Computed values

Q: What does r2SCAN give for a neutral vacancy on the Al sublattice (V_Al) (6-fold site) in La3Ag2Al7 (R-3m) (48-atom cell)?
A: The mean outward displacement of first-shell atoms from the defect site is 0.022 Å and the maximum change in position of a host atom is 0.096 Å.

Q: What does r2SCAN give for a neutral vacancy on the Se sublattice (V_Se) in ScInSe2 (R-3m) (28-atom cell)?
A: The mean outward displacement of first-shell atoms from the defect site is 0.171 Å and the maximum change in position of a host atom is 0.628 Å.

Task: estimate the r2SCAN result for a neutral vacancy on the La sublattice (V_La) in Ba2La2NiTe2O12 (R-3) (38-atom cell).
Answer: mean outward displacement of first-shell atoms from the defect site 0.168 Å and maximum change in position of a host atom 0.256 Å

Task: estimate the r2SCAN+D3(BJ) result for a neutral Br vacancy (site 2 of 2) in PtBr2I2 (P-1) (30-atom cell).
Answer: mean outward displacement of first-shell atoms from the defect site 0.074 Å and maximum change in position of a host atom 0.186 Å

Q: What does r2SCAN give for neutral Ti on the Ga site (Ti_Ga) in Ti2Ru3Ga (P-3m1) (36-atom cell) (remark: doubtful: the result may have an error that comes from the set-up or the analysis)?
A: The mean outward displacement of first-shell atoms from the defect site is 0.008 Å.

Q: What does r2SCAN give for a neutral Rb-on-Tl antisite (site 1 of 2) in RbScTl2I6 (R3) (30-atom cell)?
A: The mean outward displacement of first-shell atoms from the defect site is 0.097 Å and the maximum change in position of a host atom is 0.436 Å.

Task: estimate the r2SCAN result for a neutral vacancy on the Ga sublattice (V_Ga) in CrGaB2O6 (R-3) (40-atom cell).
Answer: mean outward displacement of first-shell atoms from the defect site 0.191 Å and maximum change in position of a host atom 0.222 Å

Q: What does r2SCAN give for a neutral vacancy on the Sb sublattice (V_Sb) (site 1 of 2) in Ca8Sb5Te (I-4) (28-atom cell)?
A: The mean outward displacement of first-shell atoms from the defect site is 0.126 Å and the maximum change in position of a host atom is 0.185 Å.

Q: What does r2SCAN give for a neutral Ag vacancy in Pd4Ag2Cu3 (C2/m) (36-atom cell)?
A: The mean outward displacement of first-shell atoms from the defect site is -0.064 Å and the maximum change in position of a host atom is 0.112 Å.

Q: What does r2SCAN give for neutral As on the Al site (As_Al) in In5AlAs6 (P-1) (48-atom cell)?
A: The mean outward displacement of first-shell atoms from the defect site is 0.049 Å and the maximum change in position of a host atom is 0.068 Å.

Task: estimate the r2SCAN result for a neutral vacancy on the Zn sublattice (V_Zn) (site 3 of 3) in HfFe6Zn6 (C2/m) (26-atom cell).
Answer: mean outward displacement of first-shell atoms from the defect site -0.018 Å and maximum change in position of a host atom 0.084 Å

Q: What does r2SCAN give for a neutral Si vacancy in Sc2AlSi2 (P4/mbm) (30-atom cell)?
A: The mean outward displacement of first-shell atoms from the defect site is -0.023 Å and the maximum change in position of a host atom is 0.096 Å.

Q: What does r2SCAN give for a neutral vacancy on the Ni sublattice (V_Ni) (site 3 of 3) in Ni8In2Bi (P4/mmm) (44-atom cell)?
A: The mean outward displacement of first-shell atoms from the defect site is 0.005 Å and the maximum change in position of a host atom is 0.155 Å.

Task: estimate the r2SCAN result for a neutral vacancy on the In sublattice (V_In) in CuInHfSe4 (Imma) (28-atom cell).
Answer: mean outward displacement of first-shell atoms from the defect site -0.033 Å and maximum change in position of a host atom 0.196 Å

Task: estimate the r2SCAN result for a neutral S vacancy (site 3 of 8) in MgCd4Zn3S8 (Pm) (32-atom cell).
Answer: mean outward displacement of first-shell atoms from the defect site -0.150 Å and maximum change in position of a host atom 0.837 Å

Task: estimate the r2SCAN+D3(BJ) result for a neutral vacancy on the Ta sublattice (V_Ta) in TaWS2Se2 (P3m1) (24-atom cell).
Answer: mean outward displacement of first-shell atoms from the defect site 0.058 Å and maximum change in position of a host atom 0.518 Å

Task: estimate the r2SCAN+D3(BJ) result for a neutral vacancy on the In sublattice (V_In) (site 4 of 7) in In7GaSe6S2 (P1) (32-atom cell).
Answer: mean outward displacement of first-shell atoms from the defect site -0.378 Å and maximum change in position of a host atom 1.210 Å

Q: What does r2SCAN give for neutral Hf on the Co site (Hf_Co) in HfCoIn5 (P4/mmm) (28-atom cell)?
A: The mean outward displacement of first-shell atoms from the defect site is 0.139 Å and the maximum change in position of a host atom is 0.139 Å.

Q: What does HSE06 give for a neutral Sb vacancy (9-fold site) in Cs3KAg2Sb2 (Pm) (32-atom cell)?
A: The mean outward displacement of first-shell atoms from the defect site is -0.058 Å and the maximum change in position of a host atom is 0.606 Å.

Q: What does r2SCAN give for a neutral vacancy on the In sublattice (V_In) (site 4 of 6) in In6AlP3As4 (Cm) (42-atom cell) (remark: doubtful: the cells may differ in a second way, such as a distortion that only some of them made, so their differences needn't come from the stated change)?
A: The mean outward displacement of first-shell atoms from the defect site is 0.020 Å and the maximum change in position of a host atom is 0.282 Å.

Task: estimate the r2SCAN result for a neutral Mn-on-Y antisite in Y2MnNiO6 (C2/m) (40-atom cell).
Answer: mean outward displacement of first-shell atoms from the defect site -0.064 Å and maximum change in position of a host atom 0.228 Å

Q: What does r2SCAN give for a neutral vacancy on the P sublattice (v_P) in HfV2P (Cmcm) (24-atom cell)?
A: The mean outward displacement of first-shell atoms from the defect site is -0.025 Å and the maximum change in position of a host atom is 0.069 Å.

Task: estimate the HSE06 result for a neutral vacancy on the Te sublattice (V_Te) (site 3 of 8) in ordered Cd0.875Zn0.125Te (P3m1) (48-atom cell).
Answer: mean outward displacement of first-shell atoms from the defect site -0.492 Å and maximum change in position of a host atom 0.995 Å

Q: What does r2SCAN give for a neutral vacancy on the Hg sublattice (V_Hg) (site 1 of 2) in Cd2HgTe3 (P3m1) (36-atom cell)?
A: The mean outward displacement of first-shell atoms from the defect site is -0.225 Å and the maximum change in position of a host atom is 0.244 Å.

Q: What does r2SCAN give for neutral Ta on the Mo site (Ta_Mo) in Ta7Mo (P-1) (32-atom cell)?
A: The mean outward displacement of first-shell atoms from the defect site is 0.048 Å and the maximum change in position of a host atom is 0.060 Å.

Q: What does r2SCAN+rVV10 give for a neutral vacancy on the vanadium sublattice (v_V) (site 2 of 2) in VSb2Se4 (C2/m) (28-atom cell)?
A: The mean outward displacement of first-shell atoms from the defect site is 0.110 Å and the maximum change in position of a host atom is 0.213 Å.

Q: What does r2SCAN give for a neutral Ti vacancy in TiRu3O8 (P2/m) (48-atom cell)?
A: The mean outward displacement of first-shell atoms from the defect site is 0.229 Å and the maximum change in position of a host atom is 0.238 Å.

Q: What does r2SCAN give for neutral Zn on the Hg site (Zn_Hg) (site 3 of 3) in CdHg6ZnS8 (P-42m) (32-atom cell)?
A: The mean outward displacement of first-shell atoms from the defect site is -0.178 Å and the maximum change in position of a host atom is 0.181 Å.

Q: What does r2SCAN give for a neutral vacancy on the In sublattice (V_In) in Ag12In6Sn (R-3) (38-atom cell)?
A: The mean outward displacement of first-shell atoms from the defect site is -0.315 Å and the maximum change in position of a host atom is 3.276 Å.

Task: estimate the r2SCAN result for a neutral Hf-on-Sr antisite in SrHfO3 (R-3c) (40-atom cell).
Answer: mean outward displacement of first-shell atoms from the defect site -0.450 Å and maximum change in position of a host atom 0.450 Å

Q: What does r2SCAN give for a neutral vacancy on the Sr sublattice (V_Sr) in LiSr4B3N6 (Im-3m) (28-atom cell)?
A: The mean outward displacement of first-shell atoms from the defect site is 0.112 Å and the maximum change in position of a host atom is 0.627 Å.

Task: estimate the r2SCAN result for a neutral vacancy on the P sublattice (V_P) in FrNa2Cu3P2 (R-3m) (32-atom cell).
Answer: mean outward displacement of first-shell atoms from the defect site 0.004 Å and maximum change in position of a host atom 0.157 Å